First-principles data

Task: estimate the HSE result for Sr₇Ir₄O₁₉ (P1̄, No. 2).
Answer: electronic dielectric constant 5.77, refractive index 2.40, optical birefringence 0.134, below-gap reflectance 0.170 and high-frequency polarizability α∞ 57.5 Å³ per formula unit

Task: estimate the r2SCAN+U and HSE06 result for AgNiO(AsO₄) (P1̄, No. 2).
Answer: electronic dielectric constant 6.71, ε_ion 7.81, refractive index 2.59, optical birefringence 1.178, below-gap reflectance 0.196 and high-frequency polarizability α∞ 15.0 Å³ per formula unit

Q: What does r²SCAN give for 4M-yttrium selenide fluoride?
A: The electronic dielectric constant is 4.85, the ε_ion is 8.43, the refractive index is 2.20, the optical birefringence is 0.120, the below-gap reflectance is 0.141 and the high-frequency polarizability α∞ is 8.62 Å³ per formula unit.

Q: What does HSE give for SrCoP₂O₇ (P2₁/c, No. 14)?
A: The electronic dielectric constant is 2.73, the refractive index is 1.65, the optical birefringence is 0.014, the below-gap reflectance is 0.060 and the high-frequency polarizability α∞ is 12.2 Å³ per formula unit.

Task: estimate the HSE result for La₃Al₅O₁₂ garnet.
Answer: electronic dielectric constant 3.43, refractive index 1.85, optical birefringence 0.000, below-gap reflectance 0.089 and high-frequency polarizability α∞ 25.5 Å³ per formula unit

Q: What does r²SCAN give for hexagonal trisodium phosphide (P6₃/mmc, No. 194)?
A: The electronic dielectric constant is 6.41, the ε_ion is 5.90, the refractive index is 2.53, the optical birefringence is 0.032, the below-gap reflectance is 0.188 and the high-frequency polarizability α∞ is 14.2 Å³ per formula unit.

Task: estimate the HSE result for Ca₂CrAsO₆ (P2₁/m, No. 11).
Answer: electronic dielectric constant 4.21, refractive index 2.05, optical birefringence 0.056, below-gap reflectance 0.119 and high-frequency polarizability α∞ 13.1 Å³ per formula unit

Task: estimate the r2SCAN and r2SCAN+rVV10 result for InGeSe (R3̄m, No. 166).
Answer: electronic dielectric constant 9.57, ε_ion 1.99, refractive index 3.09, optical birefringence 0.171, below-gap reflectance 0.262 and high-frequency polarizability α∞ 14.5 Å³ per formula unit

Q: What does r2SCAN+rVV10 and HSE06 give for CuV2F12 (P-1)?
A: The electronic dielectric constant is 2.66, the ε_ion is 3.31, the refractive index is 1.63, the optical birefringence is 0.036, the below-gap reflectance is 0.057 and the high-frequency polarizability α∞ is 15.2 Å³ per formula unit.

Q: What does r²SCAN give for SmMoO4Cl (C2/m)?
A: The electronic dielectric constant is 3.46, the ε_ion is 5.23, the refractive index is 1.86, the optical birefringence is 0.110, the below-gap reflectance is 0.090 and the high-frequency polarizability α∞ is 13.6 Å³ per formula unit.

Q: What does r²SCAN give for TaPtAl (F4̄3m, No. 216)?
A: The electronic dielectric constant is 19.6, the ε_ion is 6.24, the refractive index is 4.43, the optical birefringence is 0.000, the below-gap reflectance is 0.399 and the high-frequency polarizability α∞ is 11.3 Å³ per formula unit.

Task: estimate the HSE result for BaInAlF₆ (P3m1, No. 156).
Answer: electronic dielectric constant 2.75, refractive index 1.66, optical birefringence 0.041, below-gap reflectance 0.061 and high-frequency polarizability α∞ 11.5 Å³ per formula unit

Q: What does r2SCAN and HSE06 give for CuV₄O₁₁ (Cm, No. 8) (remark: has imaginary modes)?
A: The electronic dielectric constant is 5.34, the refractive index is 2.31, the optical birefringence is 0.297, the below-gap reflectance is 0.157, the high-frequency polarizability α∞ is 25.9 Å³ per formula unit and the frequency of the highest polar LO mode is 1044 cm⁻¹.

Q: What does HSE give for KTh₂V₃O₁₂ (C2/c, No. 15)?
A: The electronic dielectric constant is 3.78, the refractive index is 1.94, the optical birefringence is 0.123, the below-gap reflectance is 0.103 and the high-frequency polarizability α∞ is 30.2 Å³ per formula unit.

Task: estimate the r²SCAN result for Ba₂Ti₃O₈ (C2/m, No. 12) (remark: has imaginary modes).
Answer: electronic dielectric constant 4.48, refractive index 2.12, optical birefringence 0.228, below-gap reflectance 0.128, high-frequency polarizability α∞ 24.1 Å³ per formula unit and frequency of the highest polar LO mode 730 cm⁻¹

Q: What does HSE give for Fe₂SeS (P4mm, No. 99)?
A: The electronic dielectric constant is 11.5, the refractive index is 3.39, the optical birefringence is 1.672, the below-gap reflectance is 0.296 and the high-frequency polarizability α∞ is 14.6 Å³ per formula unit.

Q: What does HSE give for ScSbO₃ (R3m, No. 160)?
A: The electronic dielectric constant is 4.09, the refractive index is 2.02, the optical birefringence is 0.098, the below-gap reflectance is 0.114 and the high-frequency polarizability α∞ is 8.96 Å³ per formula unit.

Q: What does r²SCAN give for YSbO₄ (C2/c, No. 15)?
A: The electronic dielectric constant is 4.04, the ε_ion is 9.50, the refractive index is 2.01, the optical birefringence is 0.091, the below-gap reflectance is 0.113 and the high-frequency polarizability α∞ is 8.95 Å³ per formula unit.

Task: estimate the r2SCAN and r2SCAN+rVV10 result for Ba8SrSb6 (R-3).
Answer: electronic dielectric constant 8.62, ε_ion 8.71, refractive index 2.94, optical birefringence 0.080, below-gap reflectance 0.242 and high-frequency polarizability α∞ 112 Å³ per formula unit

Task: estimate the HSE result for Bi₆CoO₈(SO₄)₂ (C2, No. 5).
Answer: electronic dielectric constant 4.15, refractive index 2.04, optical birefringence 0.157, below-gap reflectance 0.117 and high-frequency polarizability α∞ 44.3 Å³ per formula unit

Q: What does HSE give for antiferroelectric PMW?
A: The electronic dielectric constant is 5.12, the refractive index is 2.26, the optical birefringence is 0.085, the below-gap reflectance is 0.150 and the high-frequency polarizability α∞ is 18.0 Å³ per formula unit.

Task: estimate the HSE result for GeVMoO6 (Pc).
Answer: electronic dielectric constant 7.47, refractive index 2.73, optical birefringence 0.159, below-gap reflectance 0.216 and high-frequency polarizability α∞ 15.0 Å³ per formula unit

Q: What does HSE give for BaMn₃(CO₃)₄ (R32, No. 155)?
A: The electronic dielectric constant is 2.89, the refractive index is 1.70, the optical birefringence is 0.180, the below-gap reflectance is 0.067 and the high-frequency polarizability α∞ is 21.8 Å³ per formula unit.

Q: What does r²SCAN give for Cd₂(SO₄)(OH)₂ (C2/c, No. 15)?
A: The electronic dielectric constant is 2.89, the ε_ion is 4.77, the refractive index is 1.70, the optical birefringence is 0.036, the below-gap reflectance is 0.067 and the high-frequency polarizability α∞ is 12.0 Å³ per formula unit.